Simulation summary

crystal; case; theory; remark; intrinsic-atomic-orbital (IAO) charge of O (ground state) [e]
model 2 of the SiO₂/Si(001) interface; "O atom (bonded to 2 Si at 1.67 to 1.68 Å with an angle of 142°; 2.9 Å from the defect's centre; 2.0 Å into the Si from the interface) at a regular Si-Si bond with added 2 H (charge 0; 1.3 Å into the Si from the interface) in a stack"; HSE06 hybrid DFT; "one small model of the interface; atoms move off their sites; the named bond stays whole, and another breaks"; -0.88
m-HfO₂(001) on a-SiO₂; "O atom (bonded to 3 Hf at 2.03 to 2.24 Å; 2.2 Å from the defect's centre; 2.9 Å into the monoclinic HfO2 from the interface) at an O vacancy (charge +2; 1.8 Å into the monoclinic HfO2 from the interface) in a stack"; HSE06 hybrid DFT; "one small model of the interface; atoms move off their sites"; -0.81
La-doped HfO₂/SiO₂ dielectric stack on the (001) surface of silicon; "O atom (bonded to 2 Si at 1.66 Å and 1 La at 2.98 Å; 2.8 Å into the amorphous SiO2 from the Si/SiO2 interface at the channel's upper face) in a stack"; HSE06 hybrid DFT; one small model of the interface; -0.92
amorphous SiO₂ film on amorphous InGaZnO₄; "O atom (bonded to 1 Si at 1.62 Å, 1 Zn at 2.18 Å and 1 In at 2.20 Å; 0.6 Å into the amorphous InGaZnO4 from the interface) in a stack"; HSE06 hybrid DFT; one small model of the interface; -0.99
HfO₂ on the Ga-terminated (001) face of GaAs; "O atom (bonded to 1 Ga at 1.77 Å and 1 Hf at 1.93 Å with an angle of 137°; 1.0 Å into the amorphous HfO2 from the interface) in a stack"; HSE06 hybrid DFT; one small model of the interface; -0.77
amorphous HfO2 on amorphous InGaZn4O7; "O atom (bonded to 1 Zn at 1.95 Å and 2 Hf at 2.05 to 2.16 Å; 4.1 Å from the defect's centre; at the interface) at an O vacancy with added 2 H (charge +4; 1.2 Å into the amorphous InGaZn4O7 from the interface) in a stack"; HSE06 hybrid DFT; "one small model of the interface; includes a wider rearrangement of the stack; the passivant doesn't stay bonded at the defect"; -0.98
amorphous HfO₂ film on amorphous In₂O₃; "O atom (bonded to 2 In at 2.03 to 2.21 Å and 1 Hf at 2.04 Å; 1.0 Å into the amorphous In2O3 from the interface) in a stack"; HSE06 hybrid DFT; one small model of the interface; -0.80
amorphous HfO₂ film on amorphous Al₂O₃; "O atom (bonded to 3 Al at 1.80 to 1.86 Å; 4.1 Å from the defect's centre; 2.8 Å into the amorphous Al2O3 from the interface) at interstitial H (charge -1; 0.1 Å into the amorphous HfO2 from the interface) in a stack"; HSE06 hybrid DFT; "one small model of the interface; includes a wider rearrangement of the stack"; -0.89
(0001) GaN capped with Al₂O₃; "O atom (bonded to 2 Al at 1.72 Å with an angle of 119°; 4.8 Å into the amorphous Al2O3 from the interface at the Ga face (0001) of GaN) in a stack"; HSE06 hybrid DFT; "one small model of the interface; the glass has partly ordered"; -0.94
amorphous Al₂O₃ film on amorphous In₃GaZn₂O₈; "O atom (bonded to 1 H at 1.00 Å and 2 Al at 1.80 to 1.83 Å; bonded to the added H; 2.0 Å into the amorphous Al2O3 from the interface) at an O vacancy with added 2 H (charge +4; 0.3 Å into the amorphous In3GaZn2O8 from the interface) in a stack"; HSE06 hybrid DFT; "one small model of the interface; includes a wider rearrangement of the stack; the passivant doesn't stay bonded at the defect; a lower structure may be missing"; -0.79